## IGZO (space group R3m), (10-10) biaxial strain, ε = +0.5%
r2SCAN results
strain energy: 0.409 meV per atom
average in-plane stress (tensile positive): 1.222 GPa

## Mg2Hg3Zn3S8 (space group P3m1)
PBEsol results
volume per atom: 22 Å3/atom

## Pt4AlGa3Ge4 (space group P-43m)
AM05 results
ΔEf: -0.5 eV atom⁻¹

## germanium ditelluride (space group P-3m1)
WC results
remark: without LO-TO splitting
highest-frequency Γ mode without LO–TO splitting: 149 1/cm

## Zr₆Ga₂P (space group P-62m)
r2SCAN+D3(BJ) results
ΔEf: -0.8 eV atom⁻¹

## ordered InP₀.₈₇₅As₀.₁₂₅ (space group F-43m)
r2SCAN+D4 results
volume per atom: 26 Å3/atom

## ZnBiI (space group Cmcm)
r2SCAN+D3(BJ) results
ΔEf: -0.4 eV atom⁻¹

## MgRuGa (space group Pmmm), +1.6% biaxial strain in the (100) plane
SG4 results
near-Fermi-level density of states (DOS, window half-width ≈ 0.2 eV): 0.680 states/eV per atom
mean Fermi velocity ⟨vF⟩: 4.165 10⁵ m/s
strain energy: 3.806 meV per atom
average in-plane stress (tensile positive): 1.965 GPa